cubic Zn4SiGeO8 (F-43m, cubic) was studied in PBEsol+U (remark: doubtful), where its hole eff. mass (directional harmonic avg.) equals 1.262 m_e.
Within SCAN, rhombohedral NbBiCa2O6 (R-3, rhombohedral) is found to have a hole eff. mass (directional harmonic avg.) of 0.517 m_e.
FrLiHgTeSe (C2221) was studied in r²SCAN+D3(BJ), where its hole eff. mass (directional harmonic avg.) equals 0.403 m_e.
trigonal RhNaRb2I6 (P-3m1, trigonal) was studied in DFT-PBEsol, where its hole eff. mass (directional harmonic avg.) equals 0.988 m_e, its Voigt–Reuss–Hill shear modulus equals 3.79 GPa, its Hill-averaged Young's modulus equals 9.81 GPa, its C11 equals 20.40 GPa, its C12 equals 6.78 GPa and its C13 equals 1.99 GPa.
tetragonal SnCdNa2Te4 (I-4, tetragonal) was studied in DFT-PBEsol, where its hole eff. mass (directional harmonic avg.) equals 0.379 m_e.
monoclinic In2HgTe3Se (Cm, monoclinic) was studied in mBEEF, where its hole eff. mass (directional harmonic avg.) equals 0.255 m_e and its enthalpy of mixing ΔH_mix from the P-42m end members HgIn2Se4 and HgIn2Te4 equals 5.979 meV/atom.
Within optB88-vdW, monoclinic Rb2SBr4I2 (C2/m, monoclinic) (remark: doubtful) is found to have a hole eff. mass (directional harmonic avg.) of 0.948 m_e.
Within r²SCAN+SOC, monoclinic GaAlSc2N4 (C2/m, monoclinic) is found to have a hole eff. mass (directional harmonic avg.) of 0.614 m_e.
triclinic B5P2AsBiSb (P1, triclinic) was studied in DFT-r2SCAN, where its hole eff. mass (directional harmonic avg.) equals 0.288 m_e, its maximum zone-centre vibrational frequency of the computational cell equals 734.7 cm^-1 and its enthalpy of mixing ΔH_mix from the C2 end members B5P2AsSb2 and B5P2AsBi2 equals 0.781 meV/atom.
tetragonal Ta2SrBaN2O4 (I4mm, tetragonal) was studied in DFT-r2SCAN, where its hole eff. mass (directional harmonic avg.) equals 0.535 m_e and its maximum zone-centre vibrational frequency of the computational cell equals 938.0 cm^-1.
Within TASK, trigonal Al3As2Sb (P3m1, trigonal) is found to have a hole eff. mass (directional harmonic avg.) of 0.281 m_e.
Within rev-vdW-DF2, Sr2MgP2 (Cmc21) is found to have a hole eff. mass (directional harmonic avg.) of 0.546 m_e.
cubic PbZr3Sr4O12 (Im-3m, cubic) was studied in DFT-r2SCAN (remark: doubtful), where its hole eff. mass (directional harmonic avg.) equals 1.293 m_e.
Within DFT-r2SCAN, tetragonal HgSrF4 (P4/nmm, tetragonal) (periodic 2/2 multilayer) (remark: doubtful: two programs disagree under PBEsol) is found to have a hole eff. mass (directional harmonic avg.) of 3.119 m_e.
tetragonal ordered CdSe0.125Te0.875 (P-4m2, tetragonal) was studied in TASK, where its hole eff. mass (directional harmonic avg.) equals 0.273 m_e.
cubic TiAu3NaS4 (P-43m, cubic) was studied in DFT-r2SCAN, where its hole eff. mass (directional harmonic avg.) equals 0.480 m_e.